Simulation summary

Calculations on TlSbF₆ (space group R3̄m) with r2SCAN yield a hydrostatic pressure coefficient of the energy gap of -247 meV/GPa, a calculated band gap volume deformation potential of 5.18 eV, a calculated rate of change of the minimum vertical gap with the natural logarithm of volume of 4.54 eV and a bulk modulus (K) of 20.9 GPa.
With r2SCAN, we obtain for Cu2ZrTeS2 (space group C2/m) a hydrostatic pressure coefficient of the energy gap of -71.0 meV/GPa, a calculated band gap volume deformation potential of 2.71 eV, a calculated rate of change of the minimum vertical gap with the natural logarithm of volume of 1.71 eV and a bulk modulus (K) of 38.1 GPa.
With r2SCAN, we obtain for CaEu(CN2)Br2 (space group Cm) a hydrostatic pressure coefficient of the energy gap of -42.8 meV/GPa, a calculated band gap volume deformation potential of 1.72 eV, a calculated rate of change of the minimum vertical gap with the natural logarithm of volume of 1.64 eV, a volume scaling exponent of the magnetic moment of 0.00 and a bulk modulus (K) of 40.2 GPa.
With r2SCAN+U, we obtain for MnBa₂F₆ (space group I4/mmm) a hydrostatic pressure coefficient of the energy gap of 35.2 meV/GPa, a calculated band gap volume deformation potential of -2.05 eV, a calculated rate of change of the minimum vertical gap with the natural logarithm of volume of -2.07 eV, a volume scaling exponent of the magnetic moment of 0.03 and a bulk modulus (K) of 58.3 GPa.
Calculations on C14H11KO4 (space group C2/c) with r2SCAN+rVV10 yield a hydrostatic pressure coefficient of the energy gap of -210 meV/GPa, a calculated band gap volume deformation potential of 2.75 eV, a calculated rate of change of the minimum vertical gap with the natural logarithm of volume of 2.08 eV and a bulk modulus (K) of 13.1 GPa.
With r2SCAN+U, we obtain for NiRb₂O₂ (space group I4/mmm) a hydrostatic pressure coefficient of the energy gap of -30.2 meV/GPa, a calculated band gap volume deformation potential of 0.88 eV, a calculated rate of change of the minimum vertical gap with the natural logarithm of volume of 0.48 eV, a volume scaling exponent of the magnetic moment of 0.06 and a bulk modulus (K) of 29.0 GPa.
Calculations on CdMg₄Te₅ (space group P3m1) with r2SCAN+rVV10 yield a hydrostatic pressure coefficient of the energy gap of 83.2 meV/GPa, a calculated band gap volume deformation potential of -3.27 eV, a calculated rate of change of the minimum vertical gap with the natural logarithm of volume of -3.27 eV and a bulk modulus (K) of 39.2 GPa.
Calculations on Ba₈Sb₄OF₂ (space group I4/mmm) with r2SCAN+rVV10 yield a hydrostatic pressure coefficient of the energy gap of -39.9 meV/GPa, a calculated band gap volume deformation potential of 1.60 eV, a calculated rate of change of the minimum vertical gap with the natural logarithm of volume of 1.60 eV and a bulk modulus (K) of 40.1 GPa.
Calculations on GaCoF₅ (space group C2/c) with r2SCAN+U yield a hydrostatic pressure coefficient of the energy gap of 23.9 meV/GPa, a calculated band gap volume deformation potential of -1.95 eV, a calculated rate of change of the minimum vertical gap with the natural logarithm of volume of -1.92 eV, a volume scaling exponent of the magnetic moment of 0.01 and a bulk modulus (K) of 81.7 GPa.
With r2SCAN+rVV10, we obtain for C5H10CuO6 (space group P21) a hydrostatic pressure coefficient of the energy gap of 16.4 meV/GPa, a calculated band gap volume deformation potential of -0.40 eV, a calculated rate of change of the minimum vertical gap with the natural logarithm of volume of 0.96 eV, a volume scaling exponent of the magnetic moment of 0.02 and a bulk modulus (K) of 24.4 GPa.
Calculations on ZrBaTeO₆ (space group P3̄1c) with r2SCAN yield a hydrostatic pressure coefficient of the energy gap of 29.7 meV/GPa, a calculated band gap volume deformation potential of -2.35 eV, a calculated rate of change of the minimum vertical gap with the natural logarithm of volume of -2.35 eV and a bulk modulus (K) of 79.4 GPa.
Calculations on RhZnF₆ (space group R3̄) with r2SCAN yield a hydrostatic pressure coefficient of the energy gap of -21.1 meV/GPa, a calculated band gap volume deformation potential of 0.71 eV, a calculated rate of change of the minimum vertical gap with the natural logarithm of volume of 1.02 eV, a volume scaling exponent of the magnetic moment of 0.04 and a bulk modulus (K) of 33.7 GPa.